Simulation summary

Compound & Symmetry & Functional & Result \\
\hline
ZrRhAl2 & P4/mmm & r2SCAN meta-GGA & ρ0λ within the basal plane 9.944 10⁻¹⁶ Ω m²; ρ0λ along c 19.40 10⁻¹⁶ Ω m² \\
tetragonal ordered Cd0.5Hg0.5Te & #115 & DFT (PBEsol) & V/N 34 A^3/atom \\